At the RPBE level, a W monomer on Zn(0001) (remark: the same calculation in r2SCAN+rVV10 missed its lab check on barriers) shows a hopping barrier along the easiest diffusion direction of 1.026 eV.
According to RPBE, H diffusion along the coincidence interface of Mo(110) with N-terminated TiN(111) (matched at 14:13 surface cells, rotated by 0.8°, TiN strained by 0.2% and -2.7%) (remark: the same calculation in r2SCAN missed its lab check; an idealized interface) has an excess energy of H on a substitutional site over the most favorable H configuration there of 0.96 eV and an energy difference between interstitial H and the most stable state of H there of 0.00 eV.